formula & symmetry & system & method & calculated electronic band gap [eV] \\
\hline
rhombohedral CsGeCl3 & R3m & +1.5% biaxial strain in the (0001) plane & HSE06@PBE & 2.91 \\